HSE03 predicts that a neutral interstitial oxygen atom (O(i)) in SrMgRh4 (space group F-43m) (simulation box of 24 atoms) has a density of states within about 0.4 eV of the Fermi level of 0.606 states/eV per atom.